Computed values

1. MoIr7 in P-6m2, lattice fixed to that of MoCo7: PBEsol mean distance to the nearest neighbour 2.457 Å, mean distance from the Ir site to its 12 nearest neighbours 2.477 Å
2. Ba2SrY3Ag3Al3 in Imm2, lattice fixed to that of Ba2SrY3Ag3In3: r2SCAN mean distance to the nearest neighbour 3.276 Å, mean distance from the Al site to its 14 nearest neighbours 3.605 Å
3. Co4Au5In in P4/mmm, lattice fixed to that of Co4Pt5In: PBEsol mean distance to the nearest neighbour 2.624 Å, mean distance from the Au site to its 12 nearest neighbours 2.694 Å
4. Ag2SiS3 in P21/c, (001) biaxial strain, ε∥ = +3%, ε⊥ = 0: r2SCAN mean distance to the nearest neighbour 2.258 Å, shortest distance from S to its first shell of neighbours 2.102 Å, longest distance from S to its first shell of neighbours 2.188 Å
5. Zr2Ta3Cr in R-3m, lattice fixed to that of Zr2V3Cr: r2SCAN mean distance to the nearest neighbour 2.621 Å, mean distance from the Ta site to its 12 nearest neighbours 2.803 Å
6. CoRhNi10 in I4/mmm, +0.75% shear strain between [001] and [110]: r2SCAN mean distance to the nearest neighbour 2.460 Å, shortest distance from Co to its first shell of neighbours 2.484 Å, longest distance from Co to its first shell of neighbours 2.552 Å
7. Fe3Pt in Pm-3n, spins 120° order: PBEsol mean distance to the nearest neighbour 2.397 Å
8. CdAuP in P63/mmc, lattice fixed to that of CaAuP: r2SCAN mean distance to the nearest neighbour 2.695 Å, mean distance from the Cd site to its 12 nearest neighbours 3.163 Å
9. Sr2ZrTaO6 in Fm-3m, lattice fixed to that of Ba2ZrTaO6: r2SCAN mean distance to the nearest neighbour 2.217 Å, mean distance from the Sr site to its 12 nearest neighbours 2.934 Å
10. Cr4SiC2P in P-6m2, lattice fixed to that of Nb4SiC2P: r2SCAN mean distance to the nearest neighbour 2.297 Å, mean distance from the Cr site to its 3 nearest neighbours 2.192 Å
11. CuSe in I4/m, lattice fixed to that of AuSe: r2SCAN mean distance to the nearest neighbour 2.376 Å, mean distance from the Cu site to its 4 nearest neighbours 2.547 Å
12. FeCo6Ga3 in P21/m, +3% [100] uniaxial strain, lateral dimensions fixed: PBEsol mean distance to the nearest neighbour 2.423 Å, shortest distance from Ga to its first shell of neighbours 2.423 Å, longest distance from Ga to its first shell of neighbours 2.920 Å
13. Cs2PdF3Br in Amm2, (001) biaxial strain, ε∥ = -2.25%, ε⊥ = 0: HSE06 mean distance to the nearest neighbour 2.330 Å, shortest distance from Pd to its first shell of neighbours 1.966 Å, longest distance from Pd to its first shell of neighbours 2.014 Å
14. corundum-type V2O3, +2.25% [0001]/[11-20] shear strain: r2SCAN mean distance to the nearest neighbour 1.971 Å, shortest distance from V to its first shell of neighbours 1.969 Å, longest distance from V to its first shell of neighbours 2.095 Å
15. Rb2CaMn2Te4 in C2/m, on the lattice of Cs2CaMn2Te4: r2SCAN mean distance to the nearest neighbour 3.009 Å, mean distance from the Rb site to its 14 nearest neighbours 4.178 Å
16. Ca2MnSbO6 in C2/m, +3.6% [001]/[010] shear strain: HSE06 (remark: not the ground state) mean distance to the nearest neighbour 1.993 Å, shortest distance from Sb to its first shell of neighbours 1.941 Å, longest distance from Sb to its first shell of neighbours 2.011 Å
17. Cd2SnS3 in Immm, lattice fixed to that of Pb2SnS3: r2SCAN mean distance to the nearest neighbour 2.864 Å, mean distance from the Cd site to its 6 nearest neighbours 2.927 Å
18. ZrSn3S7Te in P3m1, +1.6% [1-100] uniaxial strain, lateral dimensions fixed: r²SCAN+rVV10 mean distance to the nearest neighbour 2.611 Å, shortest distance from Sn to its first shell of neighbours 2.585 Å, longest distance from Sn to its first shell of neighbours 2.617 Å
19. Nb5Se4 in I4/m, +1.5% shear strain between [001] and [100]: r2SCAN mean distance to the nearest neighbour 2.639 Å, shortest distance from Nb to its first shell of neighbours 2.613 Å, longest distance from Nb to its first shell of neighbours 2.894 Å
20. USbAsO6, freestanding sheet, +1% equibiaxial in-plane strain: HSE06 mean distance to the nearest neighbour 1.825 Å, height between the outermost atoms 3.312 Å, shortest distance from U to its first shell of neighbours 1.746 Å, longest distance from U to its first shell of neighbours 1.756 Å
21. Nb4Zn3 in P6/mmm, lattice fixed to that of Nb4Al3: PBEsol mean distance to the nearest neighbour 2.611 Å, mean distance from the Zn site to its 12 nearest neighbours 2.795 Å
22. Mg2Sc2S3Te2 in P-3m1, lattice fixed to that of Mg2Al2S3Te2: HSE06+D3 mean distance to the nearest neighbour 2.513 Å, mean distance from the Sc site to its first shell of neighbours 2.324 Å
23. ScCuAl4Ge2 in R-3m, +1.2% [0001]/[11-20] shear strain: r2SCAN mean distance to the nearest neighbour 2.512 Å, shortest distance from Al to its first shell of neighbours 2.434 Å, longest distance from Al to its first shell of neighbours 2.927 Å
24. Ba2SrFe3O9 in P-3m1, +2.25% [11-20]/[1-100] shear strain: r2SCAN mean distance to the nearest neighbour 2.063 Å
25. MnNi2Zn in R-3m, lattice fixed to that of MnIr2Zn: r2SCAN mean distance to the nearest neighbour 2.602 Å, mean distance from the Ni site to its 8 nearest neighbours 2.608 Å
26. TiV3Si2C6 in P3m1, lattice fixed to that of TiMo3Si2C6: r2SCAN mean distance to the nearest neighbour 1.957 Å, mean distance from the V site to its 4 nearest neighbours 1.993 Å
27. RbKCdO2 in I4mm, (001) biaxial strain, ε∥ = +3%, ε⊥ = 0: HSE06 mean distance to the nearest neighbour 2.283 Å, shortest distance from O to its first shell of neighbours 1.972 Å, longest distance from O to its first shell of neighbours 1.973 Å
28. TiFe3Cd2 in P4/mmm, lattice fixed to that of TiFe3Al2: PBEsol mean distance to the nearest neighbour 2.467 Å, mean distance from the Cd site to its 8 nearest neighbours 2.545 Å
29. ZrPt3Ge4 in Pm, on the lattice of ZrNi3Ge4: r2SCAN mean distance to the nearest neighbour 2.482 Å, mean distance from the Pt site to its first shell of neighbours 2.682 Å
30. C10H10Br4N2Pt in C2/m, +1.5% [001]/[010] shear strain: HSE06+D3 mean distance to the nearest neighbour 1.346 Å, shortest distance from H to its first shell of neighbours 1.030 Å, longest distance from H to its first shell of neighbours 1.082 Å
31. ZrTi2Se6 in C2/m, +2% biaxial strain in the (001) plane, other dimensions held: r²SCAN+D3(BJ) mean distance to the nearest neighbour 2.574 Å, shortest distance from Se to its first shell of neighbours 2.535 Å, longest distance from Se to its first shell of neighbours 2.684 Å
32. In4GaSb2As3 in Cm, (100) biaxial strain, ε∥ = +1%, ε⊥ = 0: r2SCAN mean distance to the nearest neighbour 2.627 Å, shortest distance from Sb to its first shell of neighbours 2.674 Å, longest distance from Sb to its first shell of neighbours 2.846 Å